Formula & Space group & Case & Theory & Calculated gap between filled and empty levels [eV] \\
\hline
trigonal HgZn$_{2}$STe$_{2}$ & P3m1 & In$_\text{Zn}$ center (next to 4 Te), 1 in 8 & GAM & 0.000 \\
monoclinic Ga$_{7}$AlN$_{5}$P$_{3}$ & Pm & - & HSE06 & 0.191 \\